First-principles data

| Crystal | Space group | Theory | Result | experiment |
|---|---|---|---|---|
| Ba2MgCrO6 | Fm-3m, cubic | r²SCAN+U | ρ_calc 5.94 g/cm3; energy above the convex hull of competing phases 116 meV/atom | - |
| V2B5 | R-3m, rhombohedral | r²SCAN | ρ_calc 4.74 g/cm3; energy above the convex hull of competing phases 98 meV/atom; E_coh 6.30 eV per atom; N(EF) 0.35 per eV per atom | - |
| RbSc3O5 | Pnma, orthorhombic | r²SCAN | ρ_calc 3.97 g/cm3; E_coh 6.47 eV per atom | - |
| half-Heusler TiCoSb | F-43m | r²SCAN | ρ_calc 7.57 g/cm3; energy above the convex hull of competing phases -280 meV/atom; E_coh 4.64 eV per atom | - |
| SnNb6O16 | C2/c, monoclinic | r²SCAN | ρ_calc 5.41 g/cm3; energy above the convex hull of competing phases 0 meV/atom; E_coh 6.57 eV per atom | - |
| Rh3Hg2P | P4132, cubic | PBEsol | ρ_calc 13.24 g/cm3; energy above the convex hull of competing phases 142 meV/atom; N(EF) 0.28 per eV per atom | - |
| SbN | P213 | r²SCAN+D4 | ρ_calc 6.47 g/cm3; energy above the convex hull of competing phases 326 meV/atom | - |
| Cd3BeTe4 | I-42m | r²SCAN+rVV10 | ρ_calc 5.73 g/cm3; energy above the convex hull of competing phases 15 meV/atom; E_coh 2.72 eV per atom | - |
| ErTmAu2 | P21/m | r²SCAN | ρ_calc 13.34 g/cm3; energy above the convex hull of competing phases 12 meV/atom; N(EF) 0.79 per eV per atom | - |
| CoIrGe2 | Pmn21, orthorhombic | r²SCAN | ρ_calc 11.40 g/cm3; energy above the convex hull of competing phases 44 meV/atom; E_coh 5.10 eV per atom; N(EF) 0.33 per eV per atom | - |
| CsScHf3Se8 | P-3m1, trigonal | r²SCAN+rVV10 | ρ_calc 5.07 g/cm3; E_coh 5.25 eV per atom | - |
| La2EuZnO5 | I4/mcm | r²SCAN | ρ_calc 7.22 g/cm3; E_coh 5.87 eV per atom | - |
| FeAsO3 | C2/m, monoclinic | r²SCAN+U | ρ_calc 3.31 g/cm3; energy above the convex hull of competing phases 70 meV/atom | - |
| WRe2Ga3Si3 | Pmmn | r²SCAN | ρ_calc 11.33 g/cm3; energy above the convex hull of competing phases 51 meV/atom; E_coh 5.30 eV per atom; N(EF) 0.25 per eV per atom | - |
| In8Ge7O24(CO4) | Pm, monoclinic | r²SCAN | ρ_calc 5.71 g/cm3; energy above the convex hull of competing phases 49 meV/atom; E_coh 4.77 eV per atom | - |
| Au3Cd5 | I4/mcm, tetragonal | r²SCAN | ρ_calc 12.10 g/cm3; energy above the convex hull of competing phases -1 meV/atom; E_coh 2.16 eV per atom; N(EF) 0.15 per eV per atom | - |
| CdSc4Hf(AsO4)6 | Imm2, orthorhombic | r²SCAN | ρ_calc 5.12 g/cm3; energy above the convex hull of competing phases 16 meV/atom; E_coh 5.33 eV per atom | - |
| wollastonite (CaSiO3) | P-1, triclinic | r²SCAN | ρ_calc 2.91 g/cm3; energy above the convex hull of competing phases -28 meV/atom; E_coh 6.31 eV per atom | density 2.905 g/cm³ (wollastonite, triclinic) |
| Sc4TiTa2N8 | C2/m, monoclinic | r²SCAN | ρ_calc 6.81 g/cm3; energy above the convex hull of competing phases 66 meV/atom; E_coh 6.79 eV per atom; N(EF) 0.22 per eV per atom | - |
| Y5Ni2 | C2/c, monoclinic | r²SCAN | ρ_calc 5.20 g/cm3; energy above the convex hull of competing phases 6 meV/atom; E_coh 4.50 eV per atom; N(EF) 1.12 per eV per atom | - |
| TeO3 | R-3c | r²SCAN | ρ_calc 6.36 g/cm3; energy above the convex hull of competing phases -58 meV/atom; E_coh 3.63 eV per atom | density 5.08 g/cm³ (288 to 298 K) |
| chalcopyrite LiGaTe2 | - | r²SCAN | ρ_calc 4.59 g/cm3; energy above the convex hull of competing phases -30 meV/atom; E_coh 2.98 eV per atom | - |
| Ca2(SO4)S | Pbcm, orthorhombic | r²SCAN | ρ_calc 2.74 g/cm3; energy above the convex hull of competing phases 137 meV/atom; E_coh 4.95 eV per atom | - |
| YHf6N9 | R-3, rhombohedral | PBEsol | ρ_calc 9.79 g/cm3; energy above the convex hull of competing phases 76 meV/atom | - |